Relaxed structures from a DFT study of O on As's site near the interface of Al2O3 on As-terminated In0.5Ga0.5As(001)

They can include metastable forms and reference structures, such as a clean host or a free molecule. Learned potentials proposed many of the starting structures, and made any amorphous part.

A periodic cell (Al58As55Ga24H4In24O82, net moment 1 μB), relaxed in HSE06:
247
Lattice="11.849 0 0 0 11.7451 0 -0.5169 -0.4714 31.2563" pbc="T T T"
As 0.933 0.741 0.233
As 7.946 2.077 0.245
As 4.15 4.722 0.221
As 8.115 7.744 0.284
As 10.651 4.83 0.408
H 5.258 5.745 0.418
As 0.656 6.499 0.51
As 3.455 9.339 0.642
As 9.59 9.693 0.675
In 11.808 2.757 1.58
In 5.779 8.727 1.577
Ga 2.654 11.47 1.614
In 5.711 2.931 1.703
Ga 8.517 0.007 1.775
Ga 2.62 5.729 1.919
Ga 9.003 5.928 1.874
In 11.685 8.605 1.912
As 4.11 1.29 3.047
As 10.086 1.394 3.132
As 7.377 4.408 3.128
As 4.176 7.211 3.212
As 7.238 10.174 3.233
As 1.404 4.127 3.319
As 1.392 10.138 3.319
As 10.132 7.274 3.536
Ga 8.683 2.832 4.61
Ga 2.844 2.731 4.696
In 5.7 5.714 4.704
Ga 2.8 8.666 4.726
In 5.642 11.637 4.697
In 11.589 11.622 4.69
In 11.706 5.641 4.822
Ga 8.639 8.743 4.79
As 7.305 1.358 6.108
As 1.423 1.298 6.152
As 4.165 4.205 6.189
As 10.003 4.229 6.213
As 1.446 7.192 6.201
As 7.256 7.222 6.184
As 4.123 10.152 6.25
As 10.036 10.18 6.214
Ga 8.656 -0.1 7.618
In 11.677 2.767 7.625
Ga 2.792 5.713 7.638
In 11.658 8.67 7.639
Ga 2.766 -0.088 7.72
In 5.75 2.764 7.68
Ga 8.614 5.75 7.653
In 5.695 8.629 7.736
As 10.065 1.315 9.075
As 1.373 4.304 9.086
As 10.003 7.224 9.085
As 1.416 10.125 9.124
As 7.294 10.187 9.103
As 4.108 1.446 9.241
As 7.26 4.278 9.178
As 4.157 7.054 9.202
Ga 8.724 2.807 10.516
In 11.569 5.727 10.533
In 5.725 -0.107 10.612
In 11.67 -0.123 10.559
Ga 2.773 8.598 10.551
Ga 8.635 8.692 10.563
Ga 2.763 3.071 10.723
In 5.513 5.445 10.855
O 3.648 4.373 11.886
As 1.392 1.436 11.999
As 7.383 1.389 12.009
As 10.07 4.199 12.049
As 1.356 7.14 11.976
As 7.231 7.152 11.999
As 4.184 10.047 11.994
As 10.08 10.146 12.035
Ga 2.722 5.483 13.213
Ga 2.812 -0.118 13.277
In 5.847 2.981 13.423
Ga 8.655 5.714 13.396
Ga 8.773 -0.035 13.49
In -0.172 8.641 13.492
In -0.201 2.766 13.615
In 5.756 8.622 13.59
As 4.174 1.359 14.685
As 4.015 6.985 14.778
As 1.446 10.251 14.766
As 9.985 7.138 14.851
As 7.415 10.255 14.878
As 1.424 4.234 15.052
As 7.346 4.43 15.066
As 10.127 1.312 15.165
Ga 2.872 8.782 16.128
In 5.613 -0.165 16.284
Ga 8.795 8.767 16.299
Ga 2.793 2.541 16.364
In 11.559 5.772 16.427
Ga 8.707 2.916 16.48
In 5.511 5.72 16.535
In -0.048 11.488 16.592
As 0.776 7.962 17.426
As 6.564 7.974 17.471
H 8.396 0.305 17.723
As 2.162 0.582 17.744
As 4.567 3.522 17.733
As 4.649 9.589 17.732
As 7.298 1.352 17.758
As 10.679 9.445 17.891
As 10.015 4.521 18.229
H 1.137 7.665 18.868
Al 3.023 3.96 19.432
O 9.62 -0.227 19.721
O 1.425 4.671 19.752
O 6.892 5.92 19.811
O 0.009 1.968 19.942
Al -0.15 3.757 19.857
Al 6.915 7.863 19.876
Al 1.581 1.056 20.047
Al 8.649 5.732 19.96
Al 7.476 1.749 20.185
O 6.941 9.642 20.159
O 4.555 0.354 20.311
O 8.78 7.508 20.382
Al 10.414 1.063 20.487
O 9.142 2.345 20.513
Al 8.352 10.681 20.492
O 2.763 2.495 20.628
O 3.838 5.173 20.551
O 6.107 2.795 20.704
Al 5.667 10.85 20.665
Al 4.509 1.967 20.752
Al 5.489 5.765 20.861
O 7.161 0.177 20.967
Al 2.149 5.847 21.039
O 5.461 7.532 21.071
O 1.139 -0.121 21.249
O 2.649 7.527 21.405
O 11.164 3.868 21.585
O 8.757 4.973 21.59
O 0.409 6.391 21.598
Al 9.845 8.259 21.65
O -0.302 8.892 21.838
O 9.142 9.889 21.861
Al 9.348 3.335 22.005
Al 4.155 8.329 22.008
O 4.757 10.047 22.026
O 10.512 0.755 22.266
Al 0.652 10.41 22.349
O 6.254 5.138 22.388
Al 1.093 7.86 22.379
O 4.422 2.661 22.49
Al 6.188 3.337 22.453
O 2.007 4.769 22.496
O 7.807 2.567 22.642
Al 0.208 4.989 22.625
Al 2.729 3.206 22.745
Al 7.934 5.9 22.911
O 9.273 7.18 22.974
O 1.937 9.41 23.019
Al 9.737 10.861 23.21
Al 11.428 1.857 23.321
O 1.256 2.433 23.3
Al 4.802 10.987 23.592
O 5.903 0.757 23.747
O 10.116 3.011 23.663
O 4.114 7.734 23.713
O 11.413 10.739 23.806
O 8.481 0.035 24.014
Al 7.483 1.495 24.011
O 3.552 0.521 24.122
O 1.248 7.309 24.078
O 7.091 7.049 24.235
O 6.126 3.164 24.305
O -0.388 5.177 24.313
Al 4.649 1.949 24.436
O 8.328 4.863 24.378
O 6.138 10.021 24.38
O 9.049 9.447 24.506
O 3.235 3.301 24.611
Al 8.808 7.725 24.614
Al 2.586 8.58 24.552
Al 5.395 7.187 24.785
O 3.772 9.975 24.85
Al 9.973 4.295 24.891
O -0.013 1.4 24.994
Al 7.721 10.46 24.96
Al 6.687 4.644 25.098
Al 1.539 2.389 25.205
O 5.114 5.482 25.259
Al 0.827 6.104 25.313
Al -0.122 -0.281 25.388
Al 3.031 -0.293 25.673
O 7.904 1.674 25.805
Al 3.602 4.615 25.808
O 2.48 5.902 25.938
O 1.362 10.745 25.932
O 9.584 6.997 25.951
Al 5.329 9.848 25.997
O 0.998 3.676 26.239
O 2.471 1.304 26.28
O 4.95 1.983 26.258
O 5.333 8.09 26.317
O 2.234 8.439 26.308
O 9.868 3.458 26.441
O 10.338 0.052 26.481
Al 9.53 1.672 26.601
O 7.123 10.248 26.596
O 6.824 4.107 26.747
Al 6.563 2.344 26.759
O 0.307 6.715 26.899
O 4.425 11.111 26.877
Al 10.598 7.552 27.244
O 11.154 9.253 27.268
Al 1.145 9.556 27.337
Al 3.507 2.039 27.536
O 3.516 3.858 27.452
Al 2.154 6.988 27.469
Al 1.117 3.656 27.975
Al 10.641 10.83 27.988
Al 5.212 7.617 28.053
O 3.838 6.526 28.249
Al 9.699 3.712 28.298
Al 6.762 4.849 28.349
Al 7.703 10.019 28.26
O 9.382 1.938 28.366
O 6.907 2.029 28.423
O 6.593 6.582 28.436
O 8.409 8.466 28.393
O 0.48 11.126 28.377
O 1.865 2.129 28.617
O 1.792 8.452 28.649
Al 4.761 11.221 28.642
O 11.361 4.1 28.677
O 1.687 5.287 28.707
O 9.06 11.12 28.712
O 8.469 4.914 28.758
O 10.35 6.753 28.831
O 4.714 9.157 28.783
O 4.465 1.339 28.895
Al 3.619 4.891 28.978
O 6.557 11.175 29.006
Al 8.447 6.861 29.109
Al 8.004 0.808 29.203
O 5.43 4.097 29.217
O 2.993 11.041 29.192
Al 1.565 0.458 29.355
Al -0.083 5.723 29.356
Al 3.071 9.278 29.587
Al 5.679 2.355 29.697
H 9.487 9.446 30.503

A periodic cell (Al116As111Ga48H8In48O163, charge +1), relaxed in HSE06:
494
Lattice="11.849 11.7451 0 -11.849 11.7451 0 -0.5169 -0.4714 31.2563" pbc="T T T"
As 4.164 4.718 0.203
As -10.909 12.459 0.23
As 0.955 12.465 0.233
As -3.891 13.795 0.245
As 7.955 13.798 0.243
As 4.166 16.455 0.212
As -3.712 7.718 0.281
As -3.714 19.472 0.28
As -1.192 4.817 0.4
H 5.264 5.752 0.393
As -1.186 16.575 0.404
H 5.267 17.489 0.399
As 0.673 6.483 0.494
As 0.679 18.239 0.5
As -8.376 9.342 0.635
As 3.479 9.342 0.631
As -2.228 9.671 0.651
As 9.615 9.682 0.655
In -6.045 8.707 1.539
In 5.806 8.711 1.542
In -0.034 2.74 1.558
Ga -9.175 11.468 1.611
Ga 2.685 11.465 1.615
In -0.026 14.492 1.555
In -6.108 14.683 1.663
In 5.749 14.675 1.683
Ga -3.306 11.73 1.75
Ga 8.537 11.738 1.761
Ga 2.636 5.71 1.898
Ga -2.827 5.908 1.88
In -0.131 8.591 1.885
Ga 2.64 17.455 1.906
Ga -2.829 17.666 1.878
In -0.138 20.347 1.889
As 4.146 13.041 3.032
As -7.712 13.056 3.01
As -4.442 4.385 3.136
As -1.738 13.121 3.101
As 10.103 13.126 3.119
As -4.454 16.138 3.114
As 4.203 7.186 3.174
As -4.586 10.149 3.2
As 7.254 10.159 3.212
As 4.201 18.937 3.182
As 1.434 4.098 3.288
As 1.419 10.114 3.302
As 1.431 15.848 3.297
As 1.409 21.872 3.307
As -1.684 7.269 3.518
As -1.696 19.028 3.523
In -6.179 11.644 4.621
Ga -3.132 14.56 4.575
Ga 8.726 14.557 4.62
In 5.726 5.707 4.681
Ga 2.826 8.621 4.687
In -0.239 11.602 4.654
In 5.672 11.634 4.669
In 11.604 11.613 4.672
Ga -8.977 14.464 4.683
Ga 2.868 14.457 4.684
In 5.728 17.454 4.683
Ga 2.814 20.377 4.689
In -0.11 5.62 4.769
Ga -3.182 8.732 4.767
Ga 8.656 8.747 4.778
In -0.115 17.382 4.771
As -7.703 10.153 6.147
As -10.406 13.029 6.135
As 1.443 13.007 6.123
As -4.492 13.061 6.05
As 7.335 13.086 6.102
As -1.763 4.211 6.206
As 4.195 4.2 6.171
As -4.542 7.197 6.16
As 1.47 7.156 6.172
As 4.154 10.107 6.183
As -1.779 10.164 6.194
As 10.053 10.181 6.211
As -1.807 15.967 6.162
As 4.185 15.951 6.166
As 1.455 18.92 6.182
As -4.561 18.951 6.168
Ga -3.149 5.734 7.615
Ga 2.801 5.685 7.62
In -0.163 8.635 7.604
In -6.119 8.676 7.621
Ga -9.074 11.582 7.642
Ga -3.15 11.632 7.599
Ga 2.782 11.565 7.642
Ga 8.69 11.648 7.628
In -6.041 14.472 7.595
In -0.145 14.507 7.575
In 5.774 14.514 7.644
Ga 2.803 17.44 7.615
Ga -3.163 17.492 7.607
In -0.177 20.405 7.622
In -0.087 2.77 7.661
In 5.727 8.631 7.7
As -1.745 13.056 9.049
As -4.517 4.282 9.103
As -1.77 7.187 9.093
As -10.433 10.124 9.115
As -4.485 10.129 9.061
As 1.423 10.088 9.11
As 7.328 10.162 9.099
As -7.639 13.037 9.089
As 4.153 13.051 9.103
As 10.088 13.088 9.088
As -4.498 15.975 9.073
As 1.412 15.996 9.068
As -1.799 18.943 9.091
As 4.142 18.927 9.071
As 1.536 4.239 9.171
As 4.139 7.085 9.162
Ga -3.129 2.814 10.532
In -0.216 5.648 10.534
In -0.17 11.597 10.542
Ga -3.086 14.534 10.497
Ga 2.784 14.547 10.541
In -0.218 17.436 10.535
In -0.141 -0.089 10.561
Ga 2.802 8.622 10.574
Ga -3.142 8.681 10.562
Ga 8.662 8.667 10.558
In -6.063 11.553 10.556
In 5.759 11.616 10.596
Ga -8.737 14.642 10.636
In -6.233 17.203 10.606
In 5.703 17.476 10.57
Ga 2.776 20.359 10.556
O -7.366 15.604 11.608
As -4.554 7.223 12.009
As 1.308 7.191 12.002
As -7.669 10.069 11.99
As 4.178 10.078 12.006
As -1.795 10.196 12.03
As 10.084 10.165 12.026
As -4.487 13.132 11.954
As 1.377 13.127 11.994
As 7.364 13.141 12.024
As -10.359 13.229 11.975
As -1.778 15.956 12.037
As -4.644 18.864 11.981
As 1.362 18.897 12.001
As -1.785 4.218 12.059
As 4.127 15.993 12.059
In -6.204 14.636 13.24
Ga -9.08 11.603 13.299
Ga 2.783 11.611 13.327
Ga -3.21 5.719 13.421
Ga -3.221 17.446 13.396
In -0.247 8.71 13.526
Ga 8.765 11.714 13.477
Ga -3.115 11.753 13.488
In 5.791 14.586 13.546
Ga 2.668 17.412 13.495
In -0.202 20.384 13.482
In -0.171 2.788 13.569
In -6.112 8.648 13.58
In 5.758 8.654 13.55
In -0.174 14.549 13.589
Ga 2.284 6.032 13.877
As -7.751 13.103 14.705
As -10.442 10.24 14.79
As 1.394 10.275 14.828
As 4.145 13.006 14.804
As -1.92 7.184 14.882
As -4.475 10.293 14.872
As 7.4 10.259 14.88
As -4.67 16.143 14.922
As -1.894 18.876 14.852
As 4.004 18.878 14.925
As 4.019 7.205 15.001
As -1.711 1.34 15.127
As -4.551 4.42 15.059
As -1.745 13.113 15.126
As 1.377 15.989 15.141
As 1.271 4.257 15.223
Ga -3.116 8.818 16.323
Ga 8.783 8.774 16.294
Ga -9.009 8.876 16.259
Ga 2.811 8.951 16.346
In -6.246 11.63 16.302
In 5.634 11.553 16.367
Ga -9.054 14.304 16.43
Ga 2.78 14.281 16.423
Ga -3.24 14.686 16.393
Ga -3.157 2.927 16.452
In -0.34 17.534 16.475
In 5.514 5.719 16.573
In -0.426 5.853 16.552
In -11.934 11.51 16.585
In -0.121 11.555 16.618
In 5.499 17.485 16.57
As -5.308 8.012 17.505
As 0.702 8.033 17.526
As 6.571 7.982 17.502
As 0.732 19.736 17.471
H -3.449 12.102 17.699
H 8.439 12.074 17.735
As -9.724 12.333 17.748
As -7.18 9.668 17.808
As 2.107 12.321 17.776
As -4.562 13.133 17.756
As 7.328 13.108 17.765
As -7.271 15.284 17.756
As 4.569 15.276 17.757
As -1.248 9.514 17.92
As 4.695 9.616 17.879
As -1.21 21.22 17.895
As -1.89 16.261 18.225
As -1.885 4.498 18.273
H 1.051 19.443 18.922
H 1.008 7.743 18.98
Al 3.014 3.963 19.447
Al 3.003 15.706 19.44
O -2.271 11.538 19.729
O 9.612 11.518 19.74
O 1.4 16.418 19.747
O 1.413 4.676 19.753
O -4.981 5.922 19.819
O -4.974 17.661 19.824
Al -0.158 3.758 19.872
Al -4.948 7.864 19.902
Al 6.915 7.857 19.906
Al -0.179 15.507 19.851
O 0.002 1.972 19.951
Al -3.23 5.728 19.982
O -0.016 13.72 19.953
Al -3.218 17.471 19.971
Al -10.272 12.805 20.057
Al 1.558 12.811 20.073
O -4.92 9.635 20.186
O 6.946 9.631 20.179
Al -4.394 13.504 20.193
Al 7.469 13.498 20.199
O -7.339 12.102 20.317
O 4.533 12.107 20.306
O -3.086 7.503 20.395
O -3.078 19.246 20.395
Al -1.439 1.064 20.501
O -2.712 2.346 20.521
Al -3.526 10.689 20.509
Al 8.34 10.683 20.51
Al -1.46 12.817 20.495
O -2.729 14.101 20.516
O 3.824 5.177 20.562
Al -6.226 10.838 20.633
Al 5.637 10.836 20.628
O -9.094 14.242 20.61
O 2.747 14.244 20.631
O 3.816 16.921 20.556
O -5.768 14.543 20.713
O 6.096 14.543 20.706
Al -7.361 13.707 20.782
Al 4.497 13.716 20.759
Al -6.383 5.765 20.873
Al 5.475 5.764 20.878
O -4.732 11.928 20.945
O 7.134 11.92 20.949
Al 2.135 5.851 21.047
Al 2.127 17.594 21.041
O -6.408 7.531 21.081
O 5.452 7.53 21.085
O -10.719 11.625 21.251
O 1.121 11.633 21.27
O 2.635 7.531 21.404
O 2.631 19.273 21.404
O -0.696 3.874 21.595
O -3.11 4.97 21.604
O 0.396 6.394 21.601
O -0.709 15.626 21.579
O -3.112 16.719 21.6
O 0.39 18.14 21.6
Al -2.019 8.262 21.658
Al -2.011 20.002 21.659
O -0.315 8.894 21.841
O -0.31 20.64 21.839
O -2.718 9.894 21.865
O 9.136 9.887 21.873
Al -2.511 3.334 22.016
Al -7.716 8.332 22.012
Al 4.142 8.333 22.009
O -7.116 10.048 22.02
O 4.74 10.049 22.015
Al -2.517 15.084 22.012
O -1.341 0.759 22.278
O -1.357 12.504 22.272
O -5.611 5.139 22.395
Al 1.08 7.862 22.384
Al -11.203 10.41 22.352
Al 0.64 10.409 22.359
O -5.611 16.883 22.402
Al 1.08 19.605 22.384
O 1.994 4.776 22.506
O -7.448 14.411 22.503
O 4.41 14.41 22.491
Al -5.675 15.083 22.462
Al 6.177 15.082 22.456
O 1.988 16.514 22.495
Al 0.194 4.997 22.635
O -4.057 14.309 22.643
O 7.795 14.306 22.641
Al 0.189 16.736 22.626
Al 2.716 14.956 22.75
Al 2.721 3.225 22.788
Al -3.929 5.903 22.922
Al -3.926 17.649 22.921
O -2.583 7.178 22.98
O -9.92 9.407 23.02
O 1.925 9.408 23.023
O -2.578 18.922 22.983
Al -2.121 10.863 23.215
Al 9.734 10.857 23.221
Al -0.431 1.86 23.334
O 1.246 2.438 23.314
Al -0.434 13.6 23.327
O 1.241 14.179 23.301
Al -7.057 10.984 23.585
Al 4.796 10.986 23.58
O -1.744 3.013 23.672
O -7.749 7.729 23.714
O 4.103 7.73 23.712
O -5.958 12.502 23.745
O 5.894 12.501 23.744
O -1.743 14.759 23.665
O -0.446 10.742 23.81
O -0.438 22.482 23.81
O -3.382 11.778 24.012
O 8.472 11.777 24.012
Al -4.378 13.237 24.013
Al 7.473 13.236 24.012
O 1.236 7.307 24.082
O -8.308 12.265 24.124
O 3.542 12.265 24.116
O 1.235 19.053 24.083
O -4.766 7.053 24.235
O 7.086 7.054 24.234
O -0.399 5.178 24.322
O -5.734 14.904 24.311
O 6.117 14.905 24.305
O -0.399 16.921 24.316
O -3.533 4.862 24.384
O -5.721 10.019 24.373
O 6.13 10.018 24.371
Al -7.208 13.687 24.445
Al 4.64 13.691 24.434
O -3.532 16.606 24.383
O -2.806 9.447 24.509
O 9.046 9.446 24.514
O 3.229 3.303 24.625
Al -3.047 7.725 24.619
Al -9.273 8.577 24.554
Al 2.578 8.578 24.553
O 3.225 15.046 24.609
Al -3.044 19.469 24.621
Al -6.464 7.184 24.782
Al 5.388 7.186 24.78
O -8.085 9.972 24.848
O 3.765 9.973 24.844
Al -1.888 4.299 24.899
Al -1.886 16.042 24.895
O -0.025 1.399 25.004
Al -4.139 10.456 24.956
Al 7.711 10.456 24.956
O -0.025 13.147 24.999
Al -5.173 4.638 25.1
Al -5.171 16.384 25.101
Al 1.526 2.383 25.219
Al 1.529 14.133 25.204
O 5.109 5.482 25.262
Al 0.818 6.104 25.32
O 5.106 17.224 25.259
Al 0.82 17.843 25.316
Al -11.976 11.459 25.392
Al -0.127 11.464 25.391
Al -8.825 11.448 25.674
Al 3.025 11.451 25.666
Al 3.599 4.618 25.816
O -3.951 13.416 25.805
O 7.898 13.415 25.805
Al 3.595 16.358 25.806
O 2.472 5.901 25.94
O -10.492 10.741 25.933
O 1.357 10.743 25.93
O 2.475 17.647 25.936
O -2.269 6.991 25.951
Al -6.529 9.844 25.991
Al 5.32 9.846 25.988
O -2.27 18.734 25.954
O 0.989 3.674 26.247
O 0.992 15.423 26.237
O -6.523 8.087 26.313
O 5.327 8.088 26.311
O 2.228 8.437 26.308
O -9.384 13.045 26.285
O 2.464 13.048 26.275
O -6.904 13.72 26.263
O 4.944 13.724 26.256
O 2.229 20.182 26.31
O -1.988 3.455 26.445
O -1.986 15.2 26.442
O -1.519 11.793 26.48
O 10.329 11.791 26.48
Al -2.323 1.668 26.599
O -4.735 10.242 26.591
O 7.114 10.243 26.59
Al -2.323 13.414 26.599
O -5.03 15.847 26.748
O 6.817 15.846 26.747
Al -5.29 14.085 26.761
Al 6.557 14.084 26.758
O 0.302 6.711 26.91
O -7.428 11.108 26.874
O 4.42 11.111 26.869
O 0.304 18.453 26.906
Al -1.259 7.552 27.245
Al -1.255 19.293 27.244
O -0.699 9.25 27.266
Al 1.141 9.554 27.336
O -0.698 20.993 27.266
Al 1.141 21.297 27.338
O 3.512 15.599 27.447
O 3.514 3.853 27.453
Al 2.153 6.987 27.469
Al -8.345 13.779 27.538
Al 3.502 13.78 27.53
Al 2.152 18.73 27.467
Al 1.113 3.65 27.981
Al -6.639 7.612 28.047
Al 5.212 7.614 28.045
Al -1.213 10.826 27.985
Al 10.634 10.824 27.985
Al 1.114 15.397 27.973
O 3.838 6.524 28.244
O 3.836 18.268 28.246
Al -2.153 3.705 28.301
Al -5.09 4.845 28.346
Al -4.151 10.012 28.254
Al 7.697 10.013 28.253
Al -2.152 15.452 28.298
Al -5.087 16.591 28.347
O -2.47 1.931 28.366
O -5.258 6.578 28.432
O 6.593 6.579 28.432
O -3.441 8.459 28.386
O 8.407 8.461 28.387
O -11.376 11.123 28.374
O 0.475 11.124 28.373
O -2.47 13.677 28.365
O -4.944 13.769 28.424
O 6.904 13.771 28.423
O 1.862 2.124 28.621
O 1.79 8.449 28.649
Al -7.089 11.215 28.637
Al 4.76 11.218 28.633
O 1.861 13.869 28.613
O -0.491 4.098 28.678
O 1.69 5.283 28.704
O -2.793 11.112 28.71
O 9.055 11.112 28.71
O -0.49 15.843 28.675
O 1.689 17.026 28.705
O 1.788 20.191 28.65
O -3.383 4.909 28.755
O -1.503 6.751 28.83
O -7.135 9.154 28.778
O 4.716 9.155 28.774
O -3.38 16.655 28.756
O -1.501 18.496 28.831
O -7.387 13.078 28.896
O 4.461 13.08 28.891
Al 3.619 4.889 28.972
O -5.294 11.17 29.001
O 6.555 11.173 28.999
Al 3.618 16.631 28.971
Al -3.404 6.853 29.101
Al -3.402 18.6 29.1
O -8.86 11.035 29.183
O 2.991 11.036 29.18
Al -3.849 12.545 29.195
Al 7.999 12.546 29.194
O -6.417 15.837 29.212
O 5.428 15.837 29.211
Al -0.08 5.727 29.336
Al -10.287 12.195 29.348
Al 1.566 12.197 29.345
Al -0.08 17.468 29.344
Al -8.778 9.274 29.579
Al 3.075 9.275 29.576
Al -6.174 14.096 29.692
Al 5.672 14.095 29.691
H -2.34 9.413 30.475
H -2.352 21.178 30.479
